* LaF3 (No. 194): DD-r2SCANH with spin-orbit coupling difference between the lowest direct and fundamental band gaps (E_dir − E_g) in DD-r2SCANH 0.15 eV